With optB88-vdW, we obtain for cobalt phosphosulfide (Pmn21, No. 31) (-2% uniaxial strain parallel to [100]) a strain energy of 3.961 meV per atom and a uniaxial stress (+ tensile, − compressive) of -4.494 GPa.

With GGA-PBEsol, we obtain for brookite (titanium dioxide) (under uniaxial strain of +1.6% in the [001] direction, other dimensions fixed) a strain energy of 2.573 meV per atom and a uniaxial stress (+ tensile, − compressive) of 4.739 GPa.

Calculations on GaTlSSe (C2/m, No. 12) (-3% uniaxial strain parallel to [100]) with SCAN+rVV10 yield a strain energy of 2.546 meV per atom and a uniaxial stress (+ tensile, − compressive) of -1.098 GPa.

Calculations on Cu2ZnSiS4 (Pc) (+2% uniaxial strain along [100]) with GGA-PBEsol yield a strain energy of 3.242 meV per atom and a uniaxial stress (+ tensile, − compressive) of 2.952 GPa.

Calculations on MgAgAl4 (C2/m) (+1.6% biaxial strain in the (001) plane) with HSE (remark: doubtful) yield a strain energy of 2.802 meV per atom.

Calculations on GaTi2Ge3 (Amm2, No. 38) ((001) plane strained biaxially by +0.8%) with HSE yield a strain energy of 1.879 meV per atom and an average in-plane stress (σxx + σyy)/2 (tensile > 0) of 2.325 GPa.

With PET-OMat-S (machine-learned potential), we obtain for LiCd2GaS4 (I-42m) (-3% biaxial strain in the (001) plane) a strain energy of 6.805 meV per atom and an average in-plane stress (σxx + σyy)/2 (tensile > 0) of -1.604 GPa.

Calculations on α-vanadium pentoxide (Pmmn, No. 59) ((001) plane strained biaxially by +1%) with GGA-PBEsol yield a strain energy of 1.935 meV per atom and an average in-plane stress (σxx + σyy)/2 (tensile > 0) of 2.505 GPa.